| compound | symmetry | system | functional | lowest ω_opt(Γ) (< 0 if imaginary) [1/cm] |
|---|---|---|---|---|
| InAuO | P-42m | - | r²SCAN | -63.64 |
| HfZr3 | Pmmm | - | PET-OMat-S (machine-learned potential) | 66.67 |
| cubic intermetallic MnFe3 | Pm-3m | +1.5% biaxial strain in the (001) plane | MEAM (force field) | 126.9 |
| tetragonal NaAsTe2 | P4/mbm | - | PET-MAD-S 1.6 (machine-learned potential) | -137.8 |